At the DFT (PBEsol) level, the band of the skeletal bend at N bonded to two C and two Mo (mixed with the skeletal bend at Mo bonded to 10 Mo and N; one mode per cell) at the reacting site after the step SiH3(NiPr2) → SiH3* + NiPr2* on bare Mo(110) (1.1 nm² cell) (remark: such values missed their lab check in r2SCAN+rVV10; the product may have lower forms) shows a harmonic wavenumber of 566 cm-1.
According to DD-PBE0 on HSE06 geometries, Mg on C's site next to Sn on C's site in C [Fd-3m] (charge -1, spin 1/2, about C1 symmetry, nucleus: Mg with 9 C at 1.82 to 2.07 Å and 1 Sn at 2.30 Å, part of the defect, 1.82 Å from the atom with the most spin) (remark: the isotropic part lacks core polarization) has an isotropic ²⁵Mg hyperfine coupling a of 3.17 MHz and an axial ²⁵Mg hyperfine coupling b (A∥ = a + 2b) of -0.31 MHz.
At the r2SCAN+rVV10 level, trisilylamine adsorbed on fluorinated bixbyite Y2O3(111), with 3.1 bridging F per nm² (coverage 0.52 per nm², intact) shows a net Bader charge on the adsorbate of 0.02 e and a vacuum level shift on adsorption of 0.25 eV.
At the LC-ωPBE-D3(BJ)/SMD//B3LYP-D4 level, the splitting by HF2⁻ dissolved in water of the Si-Si bond between adjacent SiH2 units of the ring SiH2(SiH2)5 (a cluster standing in for amorphous silicon) (3 further explicit waters, etchant at 1 mol/L, associative path) (remark: this method missed its lab check; the change with temperature is unreliable) shows a log10 of the Eyring rate per bond in s⁻¹ (80 °C, 1 mol/L of etchant) of -6.3.
At the r2SCAN+rVV10 level, the reaction SiH2(NEt2)2 → SiH2(NEt2)* + NEt2* (dissociative adsorption) on bare (-111) surface of monoclinic HfO2 (1.31 nm² cell) shows a Si-O distance at the transition state (a bond that the reaction forms) of 1.65 Å, a N-Hf distance at the transition state (a bond that the reaction forms) of 2.14 Å, a Si-N distance at the transition state (a bond that the reaction breaks) of 2.71 Å and a lower bound on the transition state's imaginary frequency of 50 cm-1.
According to LAK on r2SCAN geometries, Al-doped ZnTe (F-43m, 2.8×10²⁰ cm⁻³, 1.56% of Zn sites substituted) (periodic array of neutral dopants, at the undoped r2SCAN+rVV10 lattice, no spin-orbit coupling) (remark: the same calculation in HSE06 missed its lab check) has a calculated change in the band gap on doping (between the host-like band edges) of -0.028 eV.
According to PBEsol on HSE06 geometries, Ca on Al's site next to Hf on Al's site in wurtzite AlN [P63mc] (charge -1, spin 1/2, about C1 symmetry, nucleus: Ca with 4 N at 2.19 to 2.24 Å, part of the defect, 3.11 Å from the atom with the most spin) (remark: the isotropic part lacks core polarization) has an isotropic ⁴³Ca hyperfine coupling a of -1.49 MHz and an axial ⁴³Ca hyperfine coupling b (A∥ = a + 2b) of -0.87 MHz.
According to DFT (r2SCAN), diffusion of nitrogen-site antimony via nitrogen vacancies in TiTaN2 [I41/amd] (an ordered alloy) has a Bader charge of Sb (in the lowest state) of -0.93 e, a magnetic moment of Sb (in the lowest state) of 0 μB, a relaxation volume (in the lowest state) of 19.3 Å³, a shortest Sb-Ti distance (in the lowest state) of 2.44 Å, a shortest Sb-Ta distance (in the lowest state) of 2.53 Å and a shortest Sb-N distance (in the lowest state) of 2.94 Å.